First-principles data

| compound | space group | case | lab value | method | remark | result |
|---|---|---|---|---|---|---|
| In₂BP₂As(100) surface | I4̄m2 | 7.6 Å film | - | GGA-PBEsol | - | DOS near E_F (about ±0.2 eV) 0.196 states/eV per atom |
| IrCoW | Imma | - | - | PET-OMat-S (machine-learned potential) | - | compression modulus 285 GPa |
| CoMnVTi(110) surface | P4mm | 8.2 Å film | - | GGA-PBEsol | - | net magnetic moment μ 0.00 μ_B/atom |
| cubic magnesium germanide | - | - | formation enthalpy = -0.3973 eV/atom (298 K, derived from thermodynamic data) | GGA-PBEsol | - | formation energy -0.28 eV/atom |
| niobium pentoxide | P2₁/m | isolated sheet, 2 layers | Nb2O5 (phase not stated): band gap = 3.4 eV (n-type) | GGA-PBE | - | calculated band gap 2.74 eV |
| anatase titanium dioxide(110) surface | - | 6.7 Å film | TiO2 (anatase, I41/amd): ionisation energy = 7.3 eV (valence band maximum relative to vacuum) | GGA-PBEsol | - | ionization potential 6.54 eV |
| Sn₂GeCSi₈ | Cm | - | - | r²SCAN | - | DOS near E_F (about ±0.4 eV) 0.079 states/eV per atom; SnGeSi₄–SnCSi₄ mixing energy (Cm endmembers as reference) 24.74 meV atom⁻¹ |
| ilmenite magnesium metastannate(0001) surface | - | 9.4 Å film | - | PBE+D3(BJ) | doubtful: it includes the strain energy of another functional's geometry | surface energy γ 1.24 J/m^2 |
| B2 OsTi(110) surface | - | 6.5 Å film | - | GGA-PBEsol | - | WF 4.81 eV |
| GaAlIn₄N₆ | Cm | - | - | optB86b-vdW | doubtful: it includes the strain energy of another functional's geometry | formation energy -0.35 eV/atom |
| Ag₁₀P₂S₈I₃Cl | Cm | - | - | GGA-PBEsol | - | formation energy -0.25 eV/atom |
| niobium diselenide | P6₃/mmc | neutral Se vacancy (site 1 of 2), 36-atom cell | - | PBE+D3(BJ) | - | DOS near E_F (about ±0.4 eV) 0.598 states/eV per atom |
| MnCoB2 | Pmn21 | (100) surface, 6.0 Å film | - | GGA-PBEsol | - | WF 5.02 eV |
| CsCl-type FeCo(110) surface | - | 9.9 Å film | - | MEAM (force field) | - | surface energy γ 2.48 J/m^2 |
| Mo₂Nb | P3̄m1 | neutral antisite Mo on the Nb sublattice, 27-atom cell, Mo-rich | - | r²SCAN | - | formation energy -0.14 eV |
| tetragonal silver indium selenide(110) surface | - | 6.4 Å film | - | r²SCAN | - | EA 4.16 eV |
| CdZnS2 | P3m1 | neutral S vacancy (next to 1 Cd and 3 Zn), 32-atom cell | - | HSE06@PBE | - | calculated width of the largest electronic gap close to E_F 1.851 eV; calculated highest occupied to lowest unoccupied eigenvalue gap 1.851 eV |
| Ni₄Ti₄Si₃Ge | Pm | - | - | RPBE | - | DOS near E_F (about ±0.4 eV) 0.558 states/eV per atom |
| NiPt₂Co(110) surface | Pmmm | 8.7 Å film | - | GGA-PBE | - | WF 5.25 eV |
| GeSiCSn | Pm | neutral Si vacancy (next to 4 Ge), 24-atom cell | - | GGA-PBE | - | DOS near E_F (about ±0.4 eV) 0.158 states/eV per atom |
| Zr3Si3N8 | R3 | neutral N vacancy (next to 1 Si), 28-atom cell | - | PBE0@PBE | - | calculated width of the largest electronic gap close to E_F 1.800 eV; calculated highest occupied to lowest unoccupied eigenvalue gap 1.672 eV; M_tot per cell 1 μB; largest atomic spin magnetic moment 0.196 μB |
| gallium antimonide(110) surface | - | 8.6 Å film | ionisation energy = 4.79 eV (single crystal, (110) face, 1x1 surface) | LAK | - | ionization potential 4.66 eV |
| Ga₅InAs₅Sb | P3m1 | neutral antisite As on the Ga sublattice (site 5 of 5), 36-atom cell, from the pure elements | - | PET-OMat-S+D3(BJ) (machine-learned potential) | - | formation energy 1.76 eV |
| TiHfS₂Se₂ | Pm | neutral S vacancy (next to 2 Hf and 1 Ti), 24-atom cell | - | r²SCAN+rVV10 | doubtful | DOS near E_F (about ±0.4 eV) 0.367 states/eV per atom |